CdHg2S3 (space group Cmc21), (100)-oriented surface, 18.6 Å thick by HISS+SOC -> ionization potential 6.0 eV
GeO6ScTa (space group P42nm), (100)-oriented surface, 9.3 Å thick by r2SCAN+D3(BJ) -> ionization potential 8.1 eV
pyrite-type plumbic oxide, (110)-oriented surface, 7.6 Å thick by DFT (r2SCAN) -> ionization potential 7.2 eV
InLiMgO3 (space group Imm2), (010)-oriented surface, 6.4 Å thick by DFT (r2SCAN) -> ionization potential 5.6 eV
HfZrN2O (space group I4mm), (100) surface, 8.0 Å film by r2SCAN+SOC -> ionization potential 4.9 eV
Bi3S6Sb, (110) surface slab, roughly 8 angstroms thick, using the ordered phase's crystallographic axes, outermost sulfur atoms replaced by tellurium by hybrid DFT (HSE06) -> ionization potential 5.3 eV
F6RuTl (space group R-3m), (11-20)-oriented surface, 3.9 Å thick by hybrid DFT (HSE06) -> ionization potential 9.2 eV
Cu2CdGeS3Se (space group Cm), (010) surface, 11.7 Å film by mBEEF -> ionization potential 5.8 eV
BaO3 (space group Aea2), (010)-oriented surface, 7.1 Å thick by hybrid DFT (HSE06) -> ionization potential 5.2 eV
At2Br (space group C2), sheet, 2 layers by HSE06+D3(BJ) -> ionization potential 6.5 eV
CdInSbS (space group R3m), (11-20) surface, 8.8 Å film by DFT (LDA) -> ionization potential 5.3 eV
orthorhombic antiperovskite OSiSr3, (001)-oriented surface, 14.1 Å thick by mBEEF -> ionization potential 1.9 eV